{"formula": "W9Re", "sg": "P4/mmm", "xc": "DFT-r2SCAN", "highest vibration at Γ, without the longitudinal shift [cm⁻¹]": 210}